Computed values

RuRh in C2/m, biaxial ε∥ = +1.6%, (100) plane; DFT-PBE; cell parameter a 8.898 Å; length of lattice vector b 2.735 Å; c-axis length 4.758 Å; D_calc 11.89 g/cm3; nearest-neighbor distance averaged over all atoms 2.683 Å; min. Ru–1NN distance 2.675 Å
Bi3InS3Se3 in R3m; PET-MAD-S 1.6+D3(BJ) (machine-learned potential); lowest zone-centre optic mode frequency (negative when imaginary) 18.65 cm-1
Mn2Fe5CoB4 in Pm; PET-OMat-S (machine-learned potential) (remark: without LO-TO splitting); highest-frequency Γ mode without LO–TO splitting 561 cm-1
LiFe2CuO6 in R32, lattice fixed to that of LiOs2CuO6; AM05; D(E) averaged from about 0.2 eV below to about 0.2 eV above EF 0.517 states/eV per atom; spin polarization near the Fermi level 13.24 %; largest local magnetic moment (spin contribution) 2.337 Bohr magnetons
copper iron diselenide in R-3m, input structure in space group R-3m; PW91; magnetic moment 0.6 Bohr magnetons per atom
MnWF6 in R-3; DFT-PBE; D(E) averaged from about 0.2 eV below to about 0.2 eV above EF 0.821 states/eV per atom; spin polarization near the Fermi level -100 %; largest local magnetic moment (spin contribution) 4.152 Bohr magnetons
CdHgZnSe3 in P3m1; DFT-r2SCAN; hole effective mass (harmonic mean over directions) 0.152 m_0
Pt4GeV in P-6m2, biaxial ε∥ = +2.4%, (0001) plane; DFT-PBEsol; magnetic moment 0.2 Bohr magnetons per atom
LiAgGeS3 in P21, biaxial ε∥ = -1%, (001) plane; revPBE+D3(BJ); E_strain 0.631 meV per atom; average in-plane normal stress (+ tensile, − compressive) -0.494 GPa
titanium in Fm-3m; RPBE; D(E) averaged from about 0.2 eV below to about 0.2 eV above EF 1.764 states/eV per atom; avg. Fermi velocity vF 3.248 10⁵ m/s; Hill shear modulus 36.89 GPa; aggregate Young's modulus Y (VRH) 98.93 GPa; elastic stiffness constant C11 127.1 GPa; elastic stiffness constant C12 91.84 GPa [experimental value: Ti (hcp, P63/mmc): Young's modulus = 110 GPa; Ti (phase not stated): shear modulus = 44 GPa (298 K, from measured Young's modulus and Poisson's ratio, impulse excitation)]
Zr2TaNbN4 in Pmm2; rVV10; ΔEf -1.4 eV/atom
TiNbCrN3 in P3m1, lattice fixed to that of TiNbMoN3; DFT-PBEsol; calculated energy band gap 0.0 eV
Pb2RuHfO6 in I4/m; MACE-MPA-0 (machine-learned potential); volume 13 Å3/atom
HfTa2NbN4 in P-6m2, P-6m2 order with 40% unlike pairs; MACE-MPA-0 (machine-learned potential); volume 11 Å3/atom
Al2GaAs3 in P3m1; PW91 (remark: doubtful: it includes the strain energy of another functional's geometry); ΔEf -0.5 eV/atom
ZrCo3Si7 in R-3c; DFT-PBE; volume 13 Å3/atom
Ga3P2As in Imm2, lattice fixed to that of In3P2As; DFT-PBEsol; nearest-neighbor distance averaged over all atoms 2.550 Å; Ga-site bond length averaged over the 4 nearest neighbours 2.576 Å
vanadium(III) nitride in I4/mmm; DFT-PBE; D_calc 6.175 g/cm3; nearest-neighbor distance averaged over all atoms 2.057 Å; cell parameter a 2.909 Å; c-axis length 4.127 Å; V-site bond length averaged over the 6 nearest neighbours 2.059 Å [experimental value: VN (NaCl type, Fm-3m): density = 6.102 g/cm³ (X-ray density)]
Cs2Te3 in Cmc21, +1.5% shear, axes [100] and [010]; DFT-PBEsol; hole effective mass (harmonic mean over directions) 0.550 m_0; E_strain 0.251 meV per atom; shear stress 0.128 GPa
zinc telluride in P63mc; GLLB-SC; hole effective mass (harmonic mean over directions) 0.217 m_0 [experimental value: ZnTe (zincblende, F-43m): hole mass = 0.6 m_e]
NiCoAl2 in R3m; DFT-PBE; D_calc 5.467 g/cm3; nearest-neighbor distance averaged over all atoms 2.465 Å; cell parameter a 2.724 Å; c-axis length 24.33 Å; Co-site bond length averaged over the 12 nearest neighbours 2.604 Å
tin(IV) hydride in Cmcm; HSEsol; calculated energy band gap 0.0 eV
GaAlAs2 in P3m1; DFT-PBEsol; calculated energy band gap 0.7 eV
Na2ScTe2F in Cmmm; PW91; volume 26 Å3/atom
Zn3InGaO6 in R3m; SevenNet-0 (machine-learned potential); ΔEf -1.6 eV/atom
LuFe6Ge3Si3 in P-6m2, moments aligned ferromagnetically; AM05 (remark: doubtful: it includes the strain energy of another functional's geometry); ΔEf -0.5 eV/atom
ZnSnBr6, sheet, +1% equibiaxial in-plane strain; DFT-PBEsol; nearest-neighbor distance averaged over all atoms 2.610 Å; vertical height h between the lowest and highest atoms 3.011 Å; min. Sn–1NN distance 2.628 Å; largest Sn–ligand distance in the first coordination shell 2.628 Å
PtPdSi in P-43m; DFT-PBE; D(E) averaged from about 0.4 eV below to about 0.4 eV above EF 0.435 states/eV per atom; Γ-point frequency of the computational cell's topmost phonon branch 360.1 cm-1; energy relative to the ordered F-43m structure 11.15 meV per atom
elemental bismuth in P63/mmc; DFT (LDA); D(E) averaged from about 0.4 eV below to about 0.4 eV above EF 0.612 states/eV per atom; total energy with respect to the R-3m structure 111.5 meV per atom; free-carrier plasma energy averaged over all directions 9.403 eV; unscreened plasma energy in the basal plane 9.537 eV; intraband plasma energy for polarisation parallel to the c axis 9.131 eV; directionally averaged resistivity–mean free path product 7.473 10⁻¹⁶ Ω m²
vanadium(V) oxide arsenate in P-1, (001)-plane biaxial strain: +3%, cell clamped out of plane; vdW-DF2; E_strain 9.839 meV per atom; average in-plane normal stress (+ tensile, − compressive) 3.385 GPa
CoAgZn2 in P4/mmm; PET-MAD-S 1.6 (machine-learned potential); volume 13 Å3/atom
FeTi2S4 in C2/m, biaxial ε∥ = +3%, (001) plane; DFT-PBEsol; calculated energy band gap 0.0 eV